Formula	System	Functional	Remark	Ground-state Bader charge of Al [e]	net Bader charge of the core-ionized aluminum atom, core-hole charge included [e]	max–min spread in initial-state Al 2p3/2 chemical shifts among like atoms [eV]
bare, unpassivated (101̄0) AlN	surface Al atom (bonded to 3 N, and to N of the adsorbate; level with the adsorbate-free surface's top heavy atom; Al-N 1.80 to 1.89 Å, Al-adsorbate N 2.00 Å; one of 3 alike) beside reacted Ta(NMe2)5 (split into C8H24N4Ta (on Al and N) and C2H6N (on Al)), θ = 0.59 nm⁻²	r²SCAN on r²SCAN+rVV10 geometries	other products may be lower	2.40	2.68	0.48